First-principles data

r2SCAN gives ScNbB3 in #63 a DOS at the Fermi level of 0.29 per eV per atom.
r2SCAN gives TiRh5Si in #123 a DOS at the Fermi level of 0.69 per eV per atom.
r2SCAN predicts that WNi in #11 has a DOS at the Fermi level of 0.84 per eV per atom.
r2SCAN gives Y2PdSi3 in #44 a DOS at the Fermi level of 0.48 per eV per atom.
r2SCAN gives Ca3Ga2Sn2 in #71 a DOS at the Fermi level of 0.25 per eV per atom.
r2SCAN gives VNiAs in #189 a DOS at the Fermi level of 0.80 per eV per atom.
r2SCAN+rVV10 predicts that Ba2Sc2Bi2As in I4/mmm has a DOS at the Fermi level of 0.87 per eV per atom.
r2SCAN predicts that La2Ru2In3 in #2 has a DOS at the Fermi level of 0.33 per eV per atom.
r2SCAN predicts that Cu2Ag3Au2 in #65 has a DOS at the Fermi level of 0.27 per eV per atom.
r2SCAN+rVV10 predicts that GaGe2Bi in #122 has a DOS at the Fermi level of 0.073 per eV per atom.
r2SCAN predicts that VCrFe14 in #65 has a DOS at the Fermi level of 0.45 per eV per atom.
r2SCAN gives AgAu8Ga6 in #148 a DOS at the Fermi level of 0.27 per eV per atom.